ISi2Te2 (space group No. 2), two-dimensional structure, layer number N = 1 by HSE06+D3 => CBM depth below vacuum 3.20 eV
Pb6SSe3Te2 (space group P4mm), neutral Se-on-Te antisite (site 1 of 2), 24-atom cell, from the pure elements by HSE06 => defect formation enthalpy ΔH_f -0.34 eV
AsCoO4 (space group No. 74) by r2SCAN => E_form -1.25 eV atom⁻¹
TlIn2WO3F3 (space group R3) by HSE06 => calculated bandgap energy 3.18 eV
LaMgNO (space group No. 26) by PBEsol => electron band mass 0.35 m_0
Ga3Ir2Pd (space group No. 123) by PBEsol => incompressibility 208 GPa
Mg2La3Pt2AuIn (space group Amm2) by MACE-MPA-0 (machine-learned potential) => G_Hill 27.85 GPa, isotropic Young's modulus in the Voigt–Reuss–Hill (VRH) scheme 73.51 GPa, ν_VRH 0.320, longitudinal sound velocity v_l (polycrystalline) 3.442 km/s, transverse elastic wave velocity in the polycrystal 1.772 km/s, Debye temperature derived from elastic moduli 204.0 K
AsB5P3Sb (space group No. 160), Si at the P position (site 3 of 3), 1 of 12 replaced by optB88-vdW (remark: doubtful: it includes the strain energy of another functional's geometry) => substitutional energy 1.11 eV